First-principles data

Crystal, Symmetry, Theory, Calculated widest band gap in the vicinity of the Fermi level [eV], Calculated E_LUMO − E_HOMO [eV]
CaCu2O2, "I41/amd, #141", LDA+U, 2.086, 2.086